{"formula": "aqueous half-reaction [WO(OH)2(H2O)3]²⁺ + e⁻ ⇌ [WO(OH)2(H2O)3]⁺", "xc": "PBE0-D3(BJ)/SMD//B3LYP-D4 with 12 explicit outer waters", "remark": "the method's mean absolute error on like measurements is 0.19 V", "standard reduction potential vs SHE [V]": -0.05}
{"formula": "aqueous half-reaction [IrCl(H2O)5]³⁺ + e⁻ ⇌ [IrCl(H2O)5]²⁺", "xc": "r2SCAN-D4/SMD//B3LYP-D4 with 12 explicit outer waters", "remark": "the method's mean absolute error on like measurements is 0.30 V", "standard reduction potential vs SHE [V]": 1.45}
{"formula": "aqueous half-reaction [VO2(H2O)4]⁺ + e⁻ ⇌ [VO(OH)2(H2O)2] + H2O", "xc": "LC-ωPBE-D3(BJ)/SMD//B3LYP-D4 with no outer waters and a literature proton hydration energy", "remark": "the same calculation in ωB97M-V/SMD missed its lab check; the method's mean absolute error on like measurements is 0.44 V", "standard reduction potential vs SHE [V]": 1.01}
{"formula": "aqueous half-reaction [Cu(OH)(H2O)5]⁺ + H⁺ + e⁻ ⇌ [Cu(H2O)4]⁺ + 2 H2O", "xc": "LC-ωPBE-D3(BJ)/SMD//B3LYP-D4 with no outer waters", "remark": "the same calculation in ωB97M-V/SMD missed its lab check; the method's mean absolute error on like measurements is 0.44 V", "standard reduction potential vs SHE [V]": 1.13}
{"formula": "aqueous half-reaction [VO2Cl(H2O)3] + H⁺ + e⁻ ⇌ [VOCl(OH)(H2O)2] + H2O", "xc": "PBE0-D3(BJ)/SMD//B3LYP-D4 with no outer waters", "remark": "the same calculation in ωB97M-V/SMD missed its lab check; the method's mean absolute error on like measurements is 0.38 V", "standard reduction potential vs SHE [V]": 1.09}
{"formula": "aqueous half-reaction [MoO3F(OH)]²⁻ + H2O + e⁻ ⇌ [MoO2F(OH)3]³⁻", "xc": "r2SCAN-D4/SMD//B3LYP-D4 with no outer waters and a literature proton hydration energy", "remark": "the same calculation in ωB97M-V/SMD missed its lab check; the method's mean absolute error on like measurements is 0.26 V", "standard reduction potential vs SHE [V]": -2.22}
{"formula": "aqueous half-reaction [RuO4]⁻ + H2O + H⁺ + e⁻ ⇌ [RuO3(OH)(H2O)]⁻", "xc": "ωB97M-V/SMD//B3LYP-D4 with 12 explicit outer waters", "remark": "the method's mean absolute error on like measurements is 0.19 V", "standard reduction potential vs SHE [V]": 1.65}
{"formula": "half-reaction [RuF(OH)2(H2O)3]⁺(aq) + H⁺(aq) + e⁻ → [RuF(OH)(H2O)4]⁺(aq)", "xc": "r2SCAN-D4/SMD//B3LYP-D4 with 12 explicit outer waters", "remark": "the method's mean absolute error on like measurements is 0.30 V", "standard reduction potential vs SHE [V]": 0.43}
{"formula": "half-cell reaction [SbF2(OH)4]⁻ + 2 H⁺ + 2 e⁻ ⇌ [SbF2(OH)2]⁻ + 2 H2O (aqueous)", "xc": "PBE0-D3(BJ)/SMD//B3LYP-D4 with 12 explicit outer waters", "remark": "the method's mean absolute error on like measurements is 0.19 V", "standard reduction potential vs SHE [V]": 0.56}
{"formula": "aqueous half-reaction [MoCl3(OH)(H2O)2] + e⁻ ⇌ [MoCl3(OH)(H2O)2]⁻", "xc": "PBE0-D3(BJ)/SMD//B3LYP-D4 with 12 explicit outer waters", "remark": "the method's mean absolute error on like measurements is 0.19 V", "standard reduction potential vs SHE [V]": 0.23}
{"formula": "aqueous half-reaction [RuF3(OH)2(H2O)]⁻ + H⁺ + e⁻ ⇌ [RuF3(OH)(H2O)2]⁻", "xc": "LC-ωPBE-D3(BJ)/SMD//B3LYP-D4 with no outer waters", "remark": "the same calculation in ωB97M-V/SMD missed its lab check; the method's mean absolute error on like measurements is 0.44 V", "standard reduction potential vs SHE [V]": 0.55}
{"formula": "the aqueous half-reaction [Sb(OH)6]⁻ + 2 H⁺ + 2 e⁻ ⇌ [Sb(OH)4]⁻ + 2 H2O", "xc": "DLPNO-CCSD(T)/CBS//B3LYP-D4 plus ωB97M-V/SMD solvation with no outer waters", "remark": "the same calculation in ωB97M-V/SMD missed its lab check; the method's mean absolute error on like measurements is 0.29 V", "standard reduction potential vs SHE [V]": 0.32}
{"formula": "reduction half-reaction [IrCl3(H2O)3]⁺ + e⁻ → [IrCl3(H2O)3] in water", "xc": "r2SCAN-D4/SMD//B3LYP-D4 with 12 explicit outer waters", "remark": "the method's mean absolute error on like measurements is 0.30 V", "standard reduction potential vs SHE [V]": 1.18}
{"formula": "the aqueous half-reaction [MoF3(OH)(H2O)2] + e⁻ ⇌ [MoF3(OH)(H2O)2]⁻", "xc": "LC-ωPBE-D3(BJ)/SMD//B3LYP-D4 with no outer waters and a literature proton hydration energy", "remark": "the same calculation in ωB97M-V/SMD missed its lab check; the method's mean absolute error on like measurements is 0.44 V", "standard reduction potential vs SHE [V]": -0.59}
{"formula": "aqueous half-reaction [Pt(OH)2(H2O)4]²⁺ + 2 e⁻ ⇌ [Pt(OH)2(H2O)2] + 2 H2O", "xc": "ωB97M-V/C-PCM//B3LYP-D4 with no outer waters and a literature proton hydration energy", "remark": "the same calculation in ωB97M-V/SMD missed its lab check", "standard reduction potential vs SHE [V]": 1.56}
{"formula": "aqueous half-reaction [RuO2(H2O)4]²⁺ + 2 e⁻ ⇌ [Ru(OH)4(H2O)2]", "xc": "ωB97M-V/C-PCM//B3LYP-D4 with no outer waters and a literature proton hydration energy", "remark": "the same calculation in ωB97M-V/SMD missed its lab check", "standard reduction potential vs SHE [V]": 2.09}